Calculated properties

| compound | symmetry | experiment | method | remark | result |
|---|---|---|---|---|---|
| Pb$_{2}$MoO$_{4}$ | P2$_{1}$/c | - | r2SCAN+U | - | maximum magnetic moment on an individual atom 1.17 Bohr magnetons; magnetisation μ$_{0M}$ 0.21 T; ferromagnetic stabilization energy relative to the lowest competing magnetic order 2 meV per magnetic atom |
| LiNiF$_{3}$ | R$\bar{3}$c | - | r²SCAN | - | maximum magnetic moment on an individual atom 1.70 Bohr magnetons; magnetisation μ$_{0M}$ 0.00 T; ferromagnetic stabilization energy relative to the lowest competing magnetic order -41 meV per magnetic atom |
| CaIr$_{5}$ | P6/mmm | - | r²SCAN | - | maximum magnetic moment on an individual atom 0.16 Bohr magnetons; magnetisation μ$_{0M}$ 0.06 T; abs((N_↑ − N_↓)/(N_↑ + N_↓)) at E$_{F}$ 9 % |
| Fe$_{2}$Ga$_{2}$AlN$_{5}$ | I$\bar{4}$m2 | - | r²SCAN | - | maximum magnetic moment on an individual atom 3.28 Bohr magnetons; magnetisation μ$_{0M}$ 0.00 T; ferromagnetic stabilization energy relative to the lowest competing magnetic order -681 meV per magnetic atom |
| La2MnHfO6 | P21/c | - | r2SCAN+U | - | maximum magnetic moment on an individual atom 4.25 Bohr magnetons; magnetisation μ$_{0M}$ 0.00 T; ferromagnetic stabilization energy relative to the lowest competing magnetic order -2 meV per magnetic atom |
| RbCrN$_{2}$ | Fd$\bar{3}$m | - | r²SCAN | - | maximum magnetic moment on an individual atom 0.91 Bohr magnetons; magnetisation μ$_{0M}$ 0.17 T; abs((N_↑ − N_↓)/(N_↑ + N_↓)) at E$_{F}$ 47 %; ferromagnetic stabilization energy relative to the lowest competing magnetic order 15 meV per magnetic atom |
| Cu2ZnTi2Ta2O12 | P222 | - | r2SCAN+U | the magnetic order is undecided | maximum magnetic moment on an individual atom 0.70 Bohr magnetons; magnetisation μ$_{0M}$ 0.00 T; ferromagnetic stabilization energy relative to the lowest competing magnetic order -2 meV per magnetic atom |
| Ba4Al4Ge3Si | Pmm2 | - | r2SCAN+rVV10 | the magnetic order is undecided | maximum magnetic moment on an individual atom 0.09 Bohr magnetons; magnetisation μ$_{0M}$ 0.02 T; abs((N_↑ − N_↓)/(N_↑ + N_↓)) at E$_{F}$ 7 % |
| WRe$_{3}$Co | Amm2 | - | r²SCAN | - | maximum magnetic moment on an individual atom 1.05 Bohr magnetons; magnetisation μ$_{0M}$ 0.00 T; abs((N_↑ − N_↓)/(N_↑ + N_↓)) at E$_{F}$ 0.00 %; ferromagnetic stabilization energy relative to the lowest competing magnetic order -17 meV per magnetic atom |
| iron aluminate | I4$_{1}$/amd | - | r2SCAN+U | - | maximum magnetic moment on an individual atom 3.32 Bohr magnetons; magnetisation μ$_{0M}$ 0.00 T; ferromagnetic stabilization energy relative to the lowest competing magnetic order -15 meV per magnetic atom |
| MoCoP | Pnma | - | r²SCAN | the magnetic order is undecided | maximum magnetic moment on an individual atom 0.38 Bohr magnetons; magnetisation μ$_{0M}$ 0.04 T; abs((N_↑ − N_↓)/(N_↑ + N_↓)) at E$_{F}$ 38 %; ferromagnetic stabilization energy relative to the lowest competing magnetic order 3 meV per magnetic atom |
| LiNi$_{4}$O$_{5}$ | C2/m | - | r²SCAN | - | maximum magnetic moment on an individual atom 1.58 Bohr magnetons; magnetisation μ$_{0M}$ 0.00 T; abs((N_↑ − N_↓)/(N_↑ + N_↓)) at E$_{F}$ 0.00 %; ferromagnetic stabilization energy relative to the lowest competing magnetic order -49 meV per magnetic atom |
| Y$_{2}$Rh$_{2}$O$_{7}$ | Fd$\bar{3}$m | - | revTPSS | the magnetic order is undecided | maximum magnetic moment on an individual atom 0.54 Bohr magnetons; magnetisation μ$_{0M}$ 0.18 T; abs((N_↑ − N_↓)/(N_↑ + N_↓)) at E$_{F}$ 67 %; ferromagnetic stabilization energy relative to the lowest competing magnetic order 6 meV per magnetic atom |
| Mn$_{2}$Co$_{4}$AlSn | R$\bar{3}$m | - | r²SCAN | - | maximum magnetic moment on an individual atom 3.11 Bohr magnetons; magnetisation μ$_{0M}$ 1.12 T; abs((N_↑ − N_↓)/(N_↑ + N_↓)) at E$_{F}$ 34 %; ferromagnetic stabilization energy relative to the lowest competing magnetic order 23 meV per magnetic atom |
| L10 FeNi | P4/mmm | Fe0.5Ni0.5 (alloy, Fm-3m): ordered moment = 2.6 μB (for Fe, neutron diffraction and magnetometry); FeNi (fcc, Fm-3m): saturation magnetisation = 1.6 T | r²SCAN | - | maximum magnetic moment on an individual atom 2.96 Bohr magnetons; magnetisation μ$_{0M}$ 1.84 T; abs((N_↑ − N_↓)/(N_↑ + N_↓)) at E$_{F}$ 55 %; ferromagnetic stabilization energy relative to the lowest competing magnetic order 137 meV per magnetic atom |
| MgNiO2 | R-3m | - | r2SCAN+U+rVV10 | - | maximum magnetic moment on an individual atom 1.69 Bohr magnetons; magnetisation μ$_{0M}$ 0.00 T; ferromagnetic stabilization energy relative to the lowest competing magnetic order -3 meV per magnetic atom |
| Ti$_{2}$W$_{3}$Al | R$\bar{3}$m | - | r²SCAN | - | maximum magnetic moment on an individual atom 0.28 Bohr magnetons; magnetisation μ$_{0M}$ 0.07 T; abs((N_↑ − N_↓)/(N_↑ + N_↓)) at E$_{F}$ 26 %; ferromagnetic stabilization energy relative to the lowest competing magnetic order 4 meV per magnetic atom |
| Gd2FeOsB4 | P21/m | - | r²SCAN | - | maximum magnetic moment on an individual atom 7.05 Bohr magnetons; magnetisation μ$_{0M}$ 1.43 T; abs((N_↑ − N_↓)/(N_↑ + N_↓)) at E$_{F}$ 21 %; ferromagnetic stabilization energy relative to the lowest competing magnetic order -62 meV per magnetic atom |
| Ba$_{2}$YCu | Cmcm | - | r²SCAN | - | maximum magnetic moment on an individual atom 0.07 Bohr magnetons; magnetisation μ$_{0M}$ 0.00 T; abs((N_↑ − N_↓)/(N_↑ + N_↓)) at E$_{F}$ 0.00 %; ferromagnetic stabilization energy relative to the lowest competing magnetic order -36 meV per magnetic atom |
| La$_{2}$Ag$_{2}$NiO$_{4}$ | P4/mmm | - | r²SCAN | - | maximum magnetic moment on an individual atom 1.20 Bohr magnetons; magnetisation μ$_{0M}$ 0.00 T; abs((N_↑ − N_↓)/(N_↑ + N_↓)) at E$_{F}$ 0.00 %; ferromagnetic stabilization energy relative to the lowest competing magnetic order -27 meV per magnetic atom |
| LaVO2F | Pnma | - | r2SCAN+U | - | maximum magnetic moment on an individual atom 2.15 Bohr magnetons; magnetisation μ$_{0M}$ 0.00 T; ferromagnetic stabilization energy relative to the lowest competing magnetic order -36 meV per magnetic atom |
| AgMnSe2 | R3m | - | r²SCAN | - | maximum magnetic moment on an individual atom 3.98 Bohr magnetons; magnetisation μ$_{0M}$ 0.53 T; abs((N_↑ − N_↓)/(N_↑ + N_↓)) at E$_{F}$ 100 %; ferromagnetic stabilization energy relative to the lowest competing magnetic order 40.2 meV per magnetic atom |
| copper metaborate CuB2O4 | - | - | r2SCAN+U | the magnetic order is undecided | maximum magnetic moment on an individual atom 0.73 Bohr magnetons; magnetisation μ$_{0M}$ 0.13 T; ferromagnetic stabilization energy relative to the lowest competing magnetic order -3 meV per magnetic atom |
| NaNiCr(PO4)2 | Cm | - | r2SCAN+U | - | maximum magnetic moment on an individual atom 2.41 Bohr magnetons; magnetisation μ$_{0M}$ 0.00 T; ferromagnetic stabilization energy relative to the lowest competing magnetic order -4 meV per magnetic atom |